Calculated properties

According to DFT-PBEsol, Sr₂Ag₂PSb (space group P6̄m2, #187) (ε_biax = +3% in the (101̄0) plane) has a lattice constant c of 8.605 Å, a density of 5.758 g/cm³, a mean distance to the nearest neighbour of 2.830 Å, a shortest distance from Sr to its first shell of neighbours of 3.256 Å, a longest distance from Sr to its first shell of neighbours of 3.528 Å and a strain normal to the (10-10) plane of -1.834 %. According to HSE06+D3, C₄Cl₃CoO₄Si (space group R3, #146) (+0.75% [112̄0] uniaxial strain) has a lattice constant c of 8.971 Å, a density of 1.949 g/cm³, a mean distance to the nearest neighbour of 1.469 Å, a shortest distance from O to its first shell of neighbours of 1.135 Å, a longest distance from O to its first shell of neighbours of 1.142 Å and a mean transverse strain of -0.298 %. According to DFT-HSE06, akimotoite (magnesium metasilicate) (space group R3̄, #148) (-4.5% [11̄00] uniaxial strain) has a lattice constant c of 13.66 Å, a density of 3.909 g/cm³, a mean distance to the nearest neighbour of 1.789 Å, a shortest distance from Mg to its first shell of neighbours of 1.960 Å, a longest distance from Mg to its first shell of neighbours of 2.205 Å and a mean transverse strain of 1.158 %. Measurements on unstrained MgSiO3 (akimotoite, R-3) find a = 4.744, c = 13.566 Å (298 K). Measurements on unstrained MgSiO3 (ilmenite, R-3) find a density of 3.82 g/cm³ (single crystal). According to DFT-PBEsol, GaAl₃AsSb₃ (space group P3m1, #156) (ε_biax = -1% in the (101̄0) plane) has a lattice constant c of 13.92 Å, a density of 4.490 g/cm³, a mean distance to the nearest neighbour of 2.577 Å, a shortest distance from Sb to its first shell of neighbours of 2.624 Å, a longest distance from Sb to its first shell of neighbours of 2.653 Å and a strain normal to the (10-10) plane of 0.720 %. At the DFT-r2SCAN level, Co₄Ag₃ (space group R3̄m, #166) (-0.75% [112̄0] uniaxial strain) shows a lattice constant c of 46.34 Å, a density of 9.716 g/cm³, a mean distance to the nearest neighbour of 2.504 Å, a shortest distance from Ag to its first shell of neighbours of 2.659 Å, a longest distance from Ag to its first shell of neighbours of 2.973 Å and a mean transverse strain of 0.247 %. According to r²SCAN+D3(BJ), C4H11NO2Te (space group Pmn21) (remark: doubtful) has a lattice constant c of 6.114 Å. At the DFT-PBEsol level, manganese(II) hexafluorotitanate (MnTiF₆) (space group P1̄, #2) (ε_biax = -3% in the (010) plane) shows a lattice constant c of 5.365 Å, a density of 3.340 g/cm³, a mean distance to the nearest neighbour of 1.897 Å, a shortest distance from Ti to its first shell of neighbours of 1.874 Å and a longest distance from Ti to its first shell of neighbours of 1.876 Å. Measurements on unstrained MnTiF6 (VF3 type, R-3c) find a density of 3.09 g/cm³ (powder, X-ray density). According to r²SCAN+rVV10, Ti₂Se₃ (space group R3̄m, #166) (-1% [112̄0] uniaxial strain) has a lattice constant c of 27.16 Å, a density of 5.411 g/cm³, a mean distance to the nearest neighbour of 2.554 Å, a shortest distance from Ti to its first shell of neighbours of 2.544 Å, a longest distance from Ti to its first shell of neighbours of 2.600 Å and a mean transverse strain of 0.259 %. According to r²SCAN+D3(BJ), technetium(VI) fluoride (TcF₆) (space group R3̄, #148) (4 GPa) (remark: doubtful) has a lattice constant c of 12.88 Å and a change in volume of -14.23 %. At the HSE06+D3 level, carbon dioxide (CO₂) (space group P4₂/mnm, #136) shows a lattice constant c of 4.816 Å, a density of 1.607 g/cm³ and a mean distance to the nearest neighbour of 1.162 Å. Experimentally, CO2 (cubic, Pa-3) has a density of 1.56 g/cm³ (194 K). According to DFT-r2SCAN, KLaZrSnO₆ (space group I4̄, #82) (ε_biax = -1% in the (110) plane) has a lattice constant c of 8.218 Å, a density of 5.989 g/cm³, a mean distance to the nearest neighbour of 2.162 Å, a shortest distance from K to its first shell of neighbours of 2.720 Å, a longest distance from K to its first shell of neighbours of 3.524 Å and a strain normal to the (110) plane of 0.718 %. According to DFT-r2SCAN, Si5CSn4 (space group R3m) (-0.5% biaxial strain in the (11-20) plane) has a lattice constant c of 49.61 Å, a density of 4.466 g/cm³, a mean distance to the nearest neighbour of 2.399 Å, a shortest distance from Sn to its first shell of neighbours of 2.206 Å, a longest distance from Sn to its first shell of neighbours of 2.594 Å and a strain normal to the (11-20) plane of 0.288 %. According to HSE06+D3, C₃H₁₂AlN (space group R3m, #160) (ε_biax = +3.6% in the (112̄0) plane) has a lattice constant c of 6.791 Å, a density of 0.901 g/cm³, a mean distance to the nearest neighbour of 1.234 Å, a shortest distance from C to its first shell of neighbours of 1.090 Å, a longest distance from C to its first shell of neighbours of 1.093 Å and a strain normal to the (11-20) plane of -3.698 %. According to DFT-r2SCAN, Ni₆SiGe (space group P4/mmm, #123) (-1% [100] uniaxial strain) has a lattice constant c of 7.025 Å, a density of 8.795 g/cm³, a mean distance to the nearest neighbour of 2.442 Å, a shortest distance from Si to its first shell of neighbours of 2.432 Å, a longest distance from Si to its first shell of neighbours of 2.467 Å and a mean transverse strain of 0.351 %. At the DFT-r2SCAN level, Sc₄PdCu₂Ga (space group R3̄m, #166) (ε_biax = -0.5% in the (112̄0) plane) shows a lattice constant c of 22.69 Å, a density of 5.689 g/cm³, a mean distance to the nearest neighbour of 2.810 Å, a shortest distance from Cu to its first shell of neighbours of 2.801 Å, a longest distance from Cu to its first shell of neighbours of 3.317 Å and a strain normal to the (11-20) plane of 0.404 %. At the r²SCAN+rVV10 level, Na₂OsCl₆ (space group R3̄, #148) (remark: doubtful) shows a lattice constant c of 16.42 Å. At the DFT-PBEsol level, AgCu₄In₃ (space group P3m1, #156) (remark: doubtful) shows a lattice constant c of 17.16 Å. At the DFT-r2SCAN level, CaP₂O₄ (space group I4/mmm, #139) (remark: doubtful: two programs disagree under PBEsol) shows a lattice constant c of 18.09 Å. According to DFT-r2SCAN, MgHf₂Ni₄Al (space group P3̄m1, #164) (ε_biax = +1% in the (101̄0) plane) has a lattice constant c of 8.030 Å, a density of 9.095 g/cm³, a mean distance to the nearest neighbour of 2.512 Å, a shortest distance from Ni to its first shell of neighbours of 2.452 Å, a longest distance from Ni to its first shell of neighbours of 2.821 Å and a strain normal to the (10-10) plane of -0.958 %. At the DFT-r2SCAN level, Pt₃AuZn₄ (space group P4/mmm, #123) (+1% [100] uniaxial strain) shows a lattice constant c of 14.06 Å, a density of 14.82 g/cm³, a mean distance to the nearest neighbour of 2.669 Å, a shortest distance from Zn to its first shell of neighbours of 2.644 Å, a longest distance from Zn to its first shell of neighbours of 2.900 Å and a mean transverse strain of -0.380 %. According to rev-vdW-DF2, Br (space group I4/mmm) (remark: doubtful) has a lattice constant c of 6.940 Å. At the DFT-r2SCAN level, AgRhSe₂ (space group R3̄m, #166) (remark: doubtful) shows a lattice constant c of 19.90 Å. According to DFT-r2SCAN, tetragonal triuranium silicide (ε_biax = +2.4% in the (100) plane) has a lattice constant c of 8.740 Å, a density of 15.74 g/cm³, a mean distance to the nearest neighbour of 2.881 Å, a shortest distance from Si to its first shell of neighbours of 2.937 Å, a longest distance from Si to its first shell of neighbours of 3.063 Å and a strain normal to the (100) plane of -1.327 %. When unstrained U3Si (tetragonal face-centered, I4/mcm) is measured, a = 6.02, c = 8.68 Å. When unstrained U3Si (ε, body-centred tetragonal, I4/mcm) is measured, the density is 15.58 g/cm³ (theoretical density). At the DFT-r2SCAN level, Y₆NiGe₂ (space group P6̄2m, #189) (ε_biax = +2% in the (101̄0) plane) shows a lattice constant c of 4.315 Å, a density of 5.327 g/cm³, a mean distance to the nearest neighbour of 3.000 Å, a shortest distance from Y to its first shell of neighbours of 2.921 Å, a longest distance from Y to its first shell of neighbours of 3.552 Å and a strain normal to the (10-10) plane of -2.246 %.